{"formula": "bare Ta(110)", "case": "Cl atom (in Cl3Ta; bonded to Ta, and to 3 Ta of the surface; one of 2 alike) of reacted TaCl5 (split into Cl3Ta (on Ta) and 2 × Cl (on Ta)), coverage 0.81 per nm²", "xc": "PBEsol ΔSCF on r2SCAN+rVV10 geometries", "remark": "not checked against measurements; other products may be lower", "core-level Cl 2p3/2 binding-energy shift (relative to Cl bonded to Ta in gaseous TaCl5, a mean over 5 such atoms, after adding the adsorbate-free surface's work function) [eV]": -0.85}
{"formula": "Gd-doped polar orthorhombic HfO2 (Pca2₁) with Gd on 6.25% of cation sites and charge-compensating vacancies on 1.56% of O sites", "case": "(001) film at -1% biaxial strain, one quasi-random Hf30Gd2O63 cell, uniform polarization reversal through the tetragonal structure", "xc": "LDA", "remark": "not checked against measurements; the tetragonal structure is distorted", "switching barrier [meV per formula unit]": 64.9, "energy of the reversed state relative to the start, with the dopants left in place [meV per formula unit]": 22.9, "spontaneous polarization (half the charge switched along c) [μC/cm²]": 53.7}
{"formula": "ordered In0.5Al0.5P", "sg": "No. 115", "case": "platinum at an interstitial site", "xc": "HSE06", "remark": "a lower state may be missing; this method missed its lab check on levels", "zero phonon line (electron capture at charge +1) [eV]": 1.79, "relaxation energy (electron capture at charge +1) [eV]": 0.41, "mean phonon energy (electron capture at charge +1) [meV]": 25, "lower bound on the Huang Rhys factor (electron capture at charge +1)": 16.3, "classical barrier to nonradiative capture (electron capture at charge +1) [eV]": 1.18, "emission peak if radiative (electron capture at charge +1) [eV]": 1.38}
{"formula": "rock-salt PbSe", "sg": "Fm-3m", "case": "interstitial Cr", "xc": "DD-RSH-CAM", "remark": "a lower state may be missing; a charge may not be stable; a further charge may be stable; this method missed its lab check", "highest stable charge [e]": 2}
{"formula": "amorphous In-Ga-Zn oxide (In:Ga:Zn = 4:2:3)", "case": "Zn atom (with a share of the trapped electrons; neighbours O at 1.86, 2.00 and 2.21 Å; nearest metal In at 2.60 Å; 1.64 Å from the defect) at an O vacancy with one H 3.7 Å away (charge -1; as H on metal; the missing O was bonded to 1 In, 1 Ga and 2 Zn; the metals nearest to the vacant site are Zn at 1.6 Å, In at 2.0 Å, In at 2.2 Å, Zn at 2.3 Å and Ga at 3.0 Å)", "xc": "r2SCAN", "remark": "a learned potential made the glass; it may ionize in a larger cell; metals trap two of the electrons, and in HSE06 such forms are almost never as stable as charge +1", "gain of s electrons in the atom's sphere (relative to the same atom without the defect)": 0.07}
{"formula": "SiO2 layer on the 4H-SiC(11-20) surface", "case": "C atom (bonded to 1 H at 1.09 Å and 3 Si at 1.86 to 1.87 Å; bonded to the added H; 0.7 Å into the 4H-SiC from the interface) at a Si vacancy with added 2 H (charge 0; 2.1 Å into the 4H-SiC from the interface) in a stack", "xc": "PBEsol ΔSCF on HSE06 geometries", "remark": "atoms' shifts narrowly missed their lab check; one small model of the interface", "core-level C 1s binding-energy shift (relative to the mean line inside the 4H-SiC without the defect) [eV]": 0.05, "initial-state part of the C 1s shift (relative to the mean line inside the 4H-SiC without the defect) [eV]": -0.36, "final-state (screening) part of the C 1s shift (relative to the mean line inside the 4H-SiC without the defect) [eV]": 0.41}
{"formula": "gas-phase formation of GaH3 and BH2CH3 from GaH2(CH3) and BH3 via ligand exchange", "xc": "ωB97X-D3(BJ)", "Ga-C distance (reacting bond in the first reactant) [Å]": 1.96, "Ga-C Mayer bond order (reacting bond in the first reactant)": 1.04, "Hirshfeld charge on the Ga in the first reactant [e]": 0.43, "B-H distance (reacting bond in the second reactant) [Å]": 1.20, "B-H Mayer bond order (reacting bond in the second reactant)": 0.98, "Hirshfeld charge on the B in the second reactant [e]": 0.18}
{"formula": "amorphous multicomponent oxide with In, Ga and Zn cations in a mole ratio of 1:2:1", "case": "O atom (neighbours Ga at 1.85 Å (which has 4 O), Ga at 1.86 Å (4 O), Zn at 2.00 Å (4 O); 3.36 Å from the defect) at an O vacancy (charge +2; the missing O was bonded to 2 Ga and 1 Zn; nearest metals Zn at 2.1 Å, Ga at 2.3 Å, Ga at 2.9 Å, Ga at 3.0 Å and Zn at 3.7 Å), 1 eV broadening, energy scale calibrated to ZnO's measured peak", "xc": "LAK with a full core hole on r2SCAN geometries", "remark": "such values missed their lab check; a learned potential made the glass", "onset of the O K-edge absorption (where the cross-section reaches 0.25 Mb) [eV]": 532.34, "centroid of the O K-edge absorption (over 528 to 548 eV) [eV]": 538.66, "peak energy of the O K-edge absorption (1st of 3 peaks) [eV]": 534.8, "peak energy of the O K-edge absorption (2nd of 3 peaks) [eV]": 537.9, "peak energy of the O K-edge absorption (3rd of 3 peaks) [eV]": 544.0}
{"formula": "hexagonal gallium(III) nitride", "case": "rhodium at an interstitial site, charge 0, spin 1/2, about C1 symmetry, nucleus: Ga with 3 N at 1.87 to 2.23 Å and 1 Rh at 2.21 Å, 2.21 Å from the atom with the most spin", "xc": "HSE06", "remark": "the isotropic part lacks core polarization", "principal ⁶⁹Ga hyperfine value (smallest in size) [MHz]": 52.8, "principal ⁶⁹Ga hyperfine value (middle in size) [MHz]": 57.2, "principal ⁶⁹Ga hyperfine value (largest in size) [MHz]": 68.7}
{"formula": "the reaction HCHO* → CH2* + O* on Rh(111) precovered with 6.0 Cl per nm²", "case": "1.01 nm² cell", "xc": "harmonic transition-state theory on rev-vdW-DF2", "remark": "this method missed its lab check on clean surfaces' barriers", "log10 of the forward rate constant in s⁻¹ (200 °C)": -1.2, "log10 of the forward rate constant in s⁻¹ (300 °C)": 1.1, "log10 of the forward rate constant in s⁻¹ (400 °C)": 2.7, "log10 of the backward rate constant in s⁻¹ (300 °C, per site at unit coverages)": 3.3, "log10 of the reaction probability per collision from the gas (300 °C, if the layer doesn't block it)": -10.0}
{"formula": "a shorted capacitor of polar (Pca21) ZrO2 (001) between Mo(110) electrodes", "case": "8 cation planes thick, bcc Mo strained to fit the film, abrupt single-domain model, polarization counted from cubic fluorite, with 1/2 F added for each outermost cation at its top interface, polarized toward the top interface", "xc": "PBEsol with a finer k-mesh on r2SCAN+rVV10 geometries", "remark": "not checked against measurements; includes any change in the interface's reconstruction", "energy change from the stoichiometric interface (relative to F2 at 0 K, uncorrected) [eV per F added]": -3.95}
{"formula": "interstitial H near the Al2O3/Al0.25Ga0.75N(0001) interface", "case": "5.0 Å into the Al0.25Ga0.75N from interface 2, the N face, (000-1), of Al0.25Ga0.75N against Al2O3, bonded to 1 N at charge +1, bonded to 1 Al + 2 Ga at charge -1", "xc": "HISS", "remark": "one site in one model; a metastable level in HSE06; the same calculation in HSE06 missed its lab check", "transition level above valence band of Al0.25Ga0.75N (+1/0) [eV]": 4.47, "transition level above valence band of Al0.25Ga0.75N (0/-1) [eV]": 2.48}